DFT results

Within r2SCAN+rVV10//rev-vdW-DF2, the reaction Ti(N(CH3)2)3Cp(g) + (CH3)3CNH2(g) → TiN(s) + CpH(g) + CH3C(CH2)CH3(g) + 3 CH3NCH2(g) + 5/2 H2(g) (remark: this method missed its lab check, putting depositions too far uphill) is found to have an electronic energy change of the reaction, ΔE of 4.27 eV, a Gibbs free energy change at 200 °C for gaseous reactants and products each at 1 bar of -0.44 eV, a Gibbs free energy change at 300 °C for gaseous reactants and products each at 1 bar of -1.24 eV and a Gibbs free energy change at 400 °C for gaseous reactants and products each at 1 bar of -2.04 eV.
Within PBEsol, random substitution of iridium by magnesium in iridium [Fm-3m, No. 225] (c = 12.0/100 per lattice site) is found to have a d_min(Mg–Mg) of 2.70 angstrom, a shortest Mg–Ir distance of 2.66 angstrom and a d_min(Ir–Ir) of 2.63 angstrom.
An O atom (bonded to 4 Zn; 2.54 Å from the defect) at an O vacancy holding two H (charge 0; as two H on metals; the missing O was bonded to 4 Zn; nearest metals Zn at 1.7 Å, Zn at 2.0 Å, Zn at 2.1 Å, Zn at 2.6 Å and In at 3.1 Å) in a-InZnO (In:Zn = 1:5) was studied in r2SCAN (remark: not checked against measurements; a learned potential made the glass; with the core hole its sign may differ), where its initial-state oxygen 1s core-electron binding energy minus its mean value in the film without defects equals 0.07 eV and its initial-state chemical shift of the O 1s XPS binding energy from the same atom's defect-free value equals 0.24 eV.
Within optB88-vdW on rev-vdW-DF2 geometries, an ordered monolayer of the alkene C12H7F17 (C-H* + R-CH=CH2 → C-CH2CH2R*, R = 1H,1H,2H,2H-perfluorodecyl) on H-covered diamond(111) with one H per top C site (remark: this kind of calculation missed its lab check) is found to have an optimal packing density among 2.61, 3.04 and 3.65 (lowest energy per molecule) of 3.04 molecules/nm².